Calculated properties

- TiGeSi in Fdd2, (010) surface, outermost layer TiGeSi, subsurface TiGeSi: r²SCAN tensile surface stress averaged over directions 2.6 N/m
- K3CaHP2O8 in C2/m, (11-1) surface, outermost layer half a layer of K, subsurface O, from the bulk band edges: HSE06 ionization potential 5.9 eV
- MoO2F2 (molybdenum difluoride dioxide) in Pmc21: HSE06 (remark: The exfoliation energy lies outside the usual range, so it may be wrong) calculated layer band gap 4.02 eV
- zinc blende indium(III) phosphide, Zr hopping between interstitial positions, charge state +4: HSE06 migration barrier (in all three dimensions) 2.50 eV
- orthorhombic GeS in Pnma, neutral Ge vacancy, Ge-rich: r²SCAN+rVV10 unrelaxed formation energy 1.97 eV, change of net moment 0.0 μB
- Li2CaGeO4 (lithium calcium germanate) in I-42m, V_Li center: r²SCAN with HSE06 band edges (remark: further charges may be stable) transition level above valence band (0/-1) 1.52 eV, transition level below conduction band (0/-1) 4.66 eV
- Os2Si3 in Pbcn, Os vacancy, site 4c at 0 0.04 0.25: r²SCAN with HSE06 band edges (remark: further charges may be stable) emission width at 300 K (hole capture at charge 0) 0.29 eV
- MnCu3 in Pm-3m, dilute Se solute: r²SCAN (remark: it replaces Cu; with a chemical potential of 0.0 eV for the replaced atom) heat of solution from its element 0.02 eV
- Ca11Al14O32 in C2, Cl_O center, 4c site (0.22, 0.3, 0.63), most favorable growth conditions for this defect: r²SCAN with HSE06 band edges (remark: further charges may be stable) formation energy with Fermi level in mid gap 0.08 eV
- ordered Cd0.5Zn0.5Se in P-4m2, Li_Zn center, under the most favorable growth conditions for the defect: r²SCAN+rVV10 with HSE06 band edges formation energy with Fermi level at valence band top (charge +1) 1.53 eV, formation energy with Fermi level at valence band top (charge 0) 0.97 eV, formation energy with Fermi level at valence band top (charge -1) 1.06 eV
- YbGa2Al2 in I4/mmm, (101) surface, ending in Yb over Al and, on the other side, ending in Al over Ga: r²SCAN mean surface energy 1.02 J/m², mean tensile surface stress averaged over directions 0.7 N/m
- La2NBr2F in Ibam, Br on N's site: r²SCAN with HSE06 band edges (remark: further charges may be stable) unpaired electrons (charge +2) 0.00, unpaired electrons (charge +1) 1
- Ge2S3 in Pnma, V_S center, 4c site (0.27, 0.25, 0.71), most favorable growth conditions for this defect: r²SCAN+rVV10 with HSE06 band edges (remark: further charges may be stable) formation energy with Fermi level in mid gap 0.97 eV
- RbBSe3 in P21/c, V_B center, under the most favorable growth conditions for the defect: r²SCAN+rVV10 with HSE06 band edges (remark: further charges may be stable) formation energy with Fermi level at valence band top (charge +1) 1.10 eV, formation energy with Fermi level at valence band top (charge 0) 1.28 eV, formation energy with Fermi level at valence band top (charge -1) 2.23 eV, formation energy with Fermi level at valence band top (charge -2) 4.07 eV, formation energy with Fermi level at valence band top (charge -3) 6.19 eV
- BaSrTiSe4 in P21/m, (10-1) surface, outermost layer Sr, subsurface Se, from the bulk band edges: HSE06 ionization potential 4.9 eV
- Cd3BeSe4 in P-43m, V_Be center, under the most favorable growth conditions for the defect: r²SCAN+rVV10 with HSE06 band edges formation energy with Fermi level at valence band top (charge +4) 2.09 eV, formation energy with Fermi level at valence band top (charge +3) 1.49 eV, formation energy with Fermi level at valence band top (charge +2) 1.32 eV, formation energy with Fermi level at valence band top (charge +1) 2.28 eV, formation energy with Fermi level at valence band top (charge 0) 2.20 eV, formation energy with Fermi level at valence band top (charge -1) 2.43 eV
- cubic yttria in Ia-3, nearest-neighbor V_O–H_i pair: PBE0 transition level above valence band (-1/-2) 5.98 eV
- Nb in Im-3m, Mo migration by the vacancy mechanism, bcc, on Nb's site, paired with a vacancy of Nb: r²SCAN migration barrier (in all three dimensions) 1.19 eV, top of the highest hop in which the guest moves 1.19 eV, activation energy of diffusion 3.92 eV, vacancy formation energy 2.82 eV, solute-vacancy binding energy (positive if they attract) 0.10 eV [experimental value: Nb (Im-3m): activation energy of diffusion = 131.2 kcal/mol (for Mo, intrinsic diffusion coefficient, diffusion couple)]
- ternary skutterudite Rh2Ge3Se3 in R-3, (10-11) surface, ending in half a plane of Ge2Se2 over GeSe2, Ge, 4 Rh, Ge, GeSe2, Ge2Se2 and GeSe2: r²SCAN surface energy 1.1 J/m2
- Co3GaAl2 in P4/mmm, (110) surface, outermost layer Co3GaAl2, subsurface Co3GaAl2: r²SCAN outer atoms move out from slab middle (Ga) 0.20 Å, outer atoms move out from slab middle (Al) 0.04 Å, outer atoms move out from slab middle (Co) -0.04 Å
- Y2ScInS6 in R3, V_S center, Wyckoff position 9b at (0.04, 0.68, 0.27): DD-RSH-CAM (remark: further charges may be stable) transition level above valence band (+2/0) 1.91 eV, transition level below conduction band (+2/0) 1.17 eV
- Na6MgS4 in P63mc, S vacancy, site 2b at 1/3 2/3 0.06, in the growth that favours it most: r²SCAN with HSE06 band edges (remark: further charges may be stable) formation energy with Fermi level in mid gap 0.22 eV
- YAG (yttrium aluminum garnet) in Ia-3d, O_i center: r²SCAN with HSE06 band edges (remark: further charges may be stable) unpaired electrons (charge +1) 1, unpaired electrons (charge 0) 0.00, unpaired electrons (charge -2) 0.00
- CrB-type calcium monosilicide, (001) surface, outermost layer half a layer of CaSi, subsurface CaSi: r²SCAN outer atoms move out from slab middle (Ca) 0.04 Å, outer atoms move out from slab middle (Si) -0.04 Å